Calculated properties

Si2CN4 (Aea2), Ge at the C position by r²SCAN -> distance from the Ge atom to its nearest neighbour, N (charge -2) 1.80 Å, displacement of the Ge atom from the lattice site (charge -2) 1.31 Å
Al7BN8 (Cm), Ge at the Al position, an ordered alloy, on the 4b site with 4 N neighbours at a mean 1.88 Å by DD-RSH-CAM -> distance from the Ge atom to its nearest neighbour, N (charge +1) 1.82 Å, displacement of the Ge atom from the lattice site (charge +1) 0.01 Å, distance from the Ge atom to its nearest neighbour, N (charge -1) 1.92 Å, displacement of the Ge atom from the lattice site (charge -1) 0.23 Å, distance from the Ge atom to its nearest neighbour, N (charge -2) 1.95 Å, displacement of the Ge atom from the lattice site (charge -2) 0.27 Å
YAl3N4 (Cm), Ge at the Y position, an ordered alloy by r²SCAN -> distance from the Ge atom to its nearest neighbour, N (charge +1) 1.86 Å, displacement of the Ge atom from the lattice site (charge +1) 0.04 Å